Calculated properties

compound	symmetry	method	modulus of rigidity [GPa]	Young's modulus (Y) [GPa]
KB<sub>4</sub>C<sub>2</sub>N<sub>3</sub>	Amm2	r²SCAN	58	145